| formula | symmetry | case | method | result |
|---|---|---|---|---|
| Sc3InAlN5 | I4mm | - | DFT (PBEsol) | volume 11.0 Å³ per atom |
| GaAlAsP | Pm | -4.5% uniaxial strain along [010], other dimensions held | DFT (PBE) | hole mass (harmonic mean over directions) 0.236 m_e |
| SnSi6C7 | R3m | +3% biaxial strain in the (0001) plane, other dimensions held | GFN1-xTB (tight binding) | hole mass (harmonic mean over directions) 1.079 m_e |
| Cd2ZnSTe2 | Imm2 | +2% biaxial strain in the (001) plane | PET-OMat-S+D3(BJ) (machine-learned potential) | energy relative to the unstrained cell 3.352 meV/atom; mean in-plane stress, positive in tension 0.881 GPa |